compound & space group & case & functional & remark & result \\
\hline
Ba$_5$Ca & P-62m & (10-10) surface, 6.4 Å film & DFT-PBEsol & doubtful: the cells may differ in a second way, such as a distortion that only some of them made, so their differences needn't come from the stated change & surface energy γ 0.39 J m-2 \\
SrMg$_4$Ga$_2$ & Cmmm & - & MS0 & doubtful: it includes the strain energy of another functional's geometry & E$_f$ -0.23 eV atom⁻¹ \\